Compound & Symmetry & System & Functional & Result \\
\hline
S$_{5}$SeTiZr$_{2}$ & No. 8 & - & PBE0 & strong optical absorption onset E$_{onset}$ at 10 μm⁻¹ 2.515 eV; reflectivity at 589 nm 30.35 %; refractive index at 589 nm 3.454; optical constant k at λ = 589 nm 0.021; refractive index at 193 nm 2.423; optical constant k at λ = 193 nm 1.528 \\
RhCo2Ni8 & C2/m & -2.4% biaxial strain in the (010) plane & MS-B86bl & near-Fermi-level density of states (DOS, window half-width ≈ 0.4 eV) 1.020 states/eV per atom; near-E$_{F}$ spin polarization -60.70 %; maximum local spin moment 1.839 μB \\